Calculated properties

r²SCAN+rVV10 run on (101) surface of α-cristobalite SiO2 with 4.9 Q³ silanols/nm², band of the torsion of OH bonded to Si (one mode per cell) at the reacting site before the step O-Hf(OMe)3* + H2S → O-Hf(OMe)2(SH)* + MeOH (earlier: Hf(OMe)4 monomer binds at O-H and loses OMe as MeOH), lateral cell size 1.6 nm² (remark: not checked against measurements) finished: surface-normal component of the infrared intensity per cell = 6.1 km/mol